DFT results

Ba2BiNbO6 (space group C2/c), Zr substituting for Bi, 1 in 4 / PBEsol (remark: doubtful: the moment doesn't fit the electron count, so bands are partly filled on this k-mesh) / total magnetization of the cell: 0.778 μ_B / maximum local spin moment: 0.175 μ_B